First-principles data

monoclinic Rh4As4Se3S (space group Cm) was studied in MACE-MPA-0+D3(BJ) (machine-learned potential), where its enthalpy of formation equals -0.62 eV per atom.
orthorhombic HfSiGe2O8 (space group Pmmm) was studied in evGW0@r2SCAN, where its calculated direct gap Eg,dir equals 3.966 eV.
Within DFT-r2SCAN, Ga4N2PAs (space group P-42m) is found to have a minimum optical phonon frequency ω_min at the Γ point (imaginary modes negative) of 118.1 cm^-1, a directionally averaged lattice thermal conductivity κL at 300 K of 27.20 W/m·K, a lattice thermal conductivity perpendicular to the c axis at 300 K of 26.80 W/m·K, a c-axis κ_lat at 300 K of 28.01 W/m·K and an isotopically pure lattice thermal conductivity κ_pure at 300 K, averaged over x, y and z of 27.71 W/m·K.
Within rMS-RPBEl, MgCdCu4O6 (space group Pmm2) is found to have an enthalpy of formation of -0.81 eV per atom.
HfTa3Rh4 (space group Cm) (+1.6% biaxial strain in the (001) plane, other dimensions held) was studied in DFT-r2SCAN, where its near-Fermi-level density of states (DOS, window half-width ≈ 0.2 eV) equals 0.789 states/eV per atom.
Within r2SCAN+SOC, orthorhombic Li2GeSe3 (space group Imm2) is found to have a cell volume per atom of 23.6 Å³ per atom.
monoclinic KTl2TaO4 (space group Cm) was studied in DFT-r2SCAN (remark: without LO-TO splitting), where its top zone-centre optical mode equals 847 cm^-1.
Within optB88-vdW, SnBiSe3 (space group R-3) (remark: doubtful: it includes the strain energy of another functional's geometry) is found to have an enthalpy of formation of -0.32 eV per atom.